monoclinic V2AlB6 (space group #12) was studied in DFT (PBE), where its cell volume per atom equals 8.0 Å^3/atom. Within DFT (r2SCAN), tetragonal MgTiSn (space group #129) (non-spin-polarized) is found to have a mass per unit volume of 4.89 g/cm3, an energy of cohesion of 3.47 eV/atom and a density of states at the Fermi energy of 0.81 per eV per atom. tetragonal BaGdScO4 (space group #129) was studied in DFT (r2SCAN), where its calculated minimum direct energy gap equals 3.71 eV. Within DFT (r2SCAN), orthorhombic RbSn3As3 (space group #36) is found to have an enthalpy of formation of -0.32 eV/atom.